Computed values

Task: estimate the r²SCAN result for Lu6In2O (space group Fm-3m, no. 225) (on the lattice of Y6In2O).
Answer: electronic density of states near the Fermi level (within about 0.2 eV) 0.914 states/eV per atom

Task: estimate the r²SCAN result for TiRuW2N4 (space group Pmm2) (on the lattice of TiNbW2N4).
Answer: electronic density of states near the Fermi level (within about 0.2 eV) 0.494 states/eV per atom

Task: estimate the r2SCAN+D3(BJ) result for RhPdCuAl (space group F-43m, no. 216) (+3% biaxial strain in the (111) plane).
Answer: electronic density of states near the Fermi level (within about 0.2 eV) 0.253 states/eV per atom, mean Fermi speed 6.787 10⁵ m/s, strain-induced change in total energy 27.12 meV/atom and ⟨σ∥⟩ (tension positive) 10.58 GPa

Task: estimate the HSE result for Sc2N (space group P-3m1, no. 164).
Answer: electronic density of states near the Fermi level (within about 0.2 eV) 0.674 states/eV per atom, mean Fermi speed 3.144 10⁵ m/s, elastic modulus C11 243.5 GPa, elastic modulus C12 68.31 GPa, elastic modulus C13 32.08 GPa and elastic modulus C33 218.8 GPa

Task: estimate the HSE result for Ti2Al3 (space group C2/m).
Answer: electronic density of states near the Fermi level (within about 0.2 eV) 0.564 states/eV per atom, G_VRH 58.54 GPa, aggregate Young's modulus Y (VRH) 150.4 GPa, Poisson's ratio from the Hill-averaged bulk and shear moduli 0.284, polycrystalline longitudinal sound velocity 7.296 km s⁻¹ and aggregate shear-wave velocity VS 4.004 km s⁻¹

Q: What does r²SCAN give for Mg3VRh4 (space group R-3m)?
A: The electronic density of states near the Fermi level (within about 0.2 eV) is 0.442 states/eV per atom.

Q: What does SCAN+rVV10 give for CSi5 (space group Imm2, no. 44)?
A: The electronic density of states near the Fermi level (within about 0.2 eV) is 0.044 states/eV per atom.

Task: estimate the BEEF-vdW result for Hf2Ag (space group I4/mmm, no. 139).
Answer: electronic density of states near the Fermi level (within about 0.2 eV) 0.432 states/eV per atom and mean Fermi speed 4.579 10⁵ m/s

Q: What does HSE give for Y3Pt2Zn (space group P4/mmm)?
A: The electronic density of states near the Fermi level (within about 0.2 eV) is 0.497 states/eV per atom.

Task: estimate the HSE03 result for MgRh5 (space group P-62m, no. 189).
Answer: electronic density of states near the Fermi level (within about 0.2 eV) 0.742 states/eV per atom

Q: What does r²SCAN give for V5RhSi2 (space group P-4m2)?
A: The electronic density of states near the Fermi level (within about 0.2 eV) is 0.660 states/eV per atom.

Task: estimate the HSE result for Nb3C (space group Cmcm).
Answer: electronic density of states near the Fermi level (within about 0.2 eV) 0.354 states/eV per atom

Task: estimate the PBEsol+D3(BJ) result for TlGaPAs (space group R3m, no. 160) (on the lattice of InGaPAs).
Answer: electronic density of states near the Fermi level (within about 0.2 eV) 0.033 states/eV per atom

Task: estimate the r2SCAN+SOC result for ordered Pd4Te0.5S0.5 (space group P-4, no. 81) (-1.6% biaxial strain in the (001) plane).
Answer: electronic density of states near the Fermi level (within about 0.2 eV) 0.454 states/eV per atom, strain-induced change in total energy 3.143 meV/atom and ⟨σ∥⟩ (tension positive) -1.891 GPa

Task: estimate the HISS result for Zr2MoAu (space group Fm-3m, no. 225) (+1% biaxial strain in the (001) plane).
Answer: electronic density of states near the Fermi level (within about 0.2 eV) 0.724 states/eV per atom, mean Fermi speed 4.042 10⁵ m/s, strain-induced change in total energy 2.919 meV/atom and ⟨σ∥⟩ (tension positive) 2.411 GPa

Q: What does vdW-DF3-opt2 give for HgSn (space group Pm-3m)?
A: The electronic density of states near the Fermi level (within about 0.2 eV) is 0.451 states/eV per atom and the mean Fermi speed is 12.47 10⁵ m/s.

Task: estimate the LAK result for CaNi3Al2 (space group P6/mmm, no. 191) (at 2 GPa) (remark: doubtful).
Answer: electronic density of states near the Fermi level (within about 0.2 eV) 0.382 states/eV per atom

Q: What does GGA-PBEsol give for Mo3Rh (space group Pm-3n)?
A: The electronic density of states near the Fermi level (within about 0.2 eV) is 1.317 states/eV per atom, the G_VRH is 105.5 GPa, the aggregate Young's modulus Y (VRH) is 281.6 GPa, the elastic modulus C11 is 516.7 GPa, the elastic modulus C12 is 168.8 GPa and the elastic modulus C44 is 74.53 GPa.

Q: What does r²SCAN give for CuScSn (space group P63mc, no. 186) (on the lattice of CuTiSn)?
A: The electronic density of states near the Fermi level (within about 0.2 eV) is 0.428 states/eV per atom.

Task: estimate the DFT-LDA result for Sc3CuIn3Si2 (space group P-62m, no. 189).
Answer: electronic density of states near the Fermi level (within about 0.2 eV) 0.594 states/eV per atom

Task: estimate the GGA-PBEsol result for CoNiAl2 (space group P4/mmm, no. 123).
Answer: electronic density of states near the Fermi level (within about 0.2 eV) 0.611 states/eV per atom, mean Fermi speed 4.029 10⁵ m/s, spin polarization near EF -1.81 % and max. atomic spin moment ms 0.369 μ_B

Q: What does DFT-LDA give for LaPtSb (space group P63mc, no. 186)?
A: The electronic density of states near the Fermi level (within about 0.2 eV) is 0.292 states/eV per atom.

Q: What does GGA-PBEsol give for IrO2 (space group P42/mnm, no. 136) (+1.12% shear strain between [100] and [001])?
A: The electronic density of states near the Fermi level (within about 0.2 eV) is 0.475 states/eV per atom, the strain-induced change in total energy is 0.461 meV/atom and the shear stress is 1.255 GPa.

Task: estimate the r²SCAN result for BaNiIn (space group P63/mmc).
Answer: electronic density of states near the Fermi level (within about 0.2 eV) 0.851 states/eV per atom, Drude ħω_p (rms average over x, y and z) 4.083 eV, basal-plane Drude plasma energy ħω_p 4.491 eV, Drude ħω_p (c-axis component) 3.111 eV, product of resistivity and electron mean free path, averaged over directions 16.00 10⁻¹⁶ Ω m² and basal-plane ρλ 14.35 10⁻¹⁶ Ω m²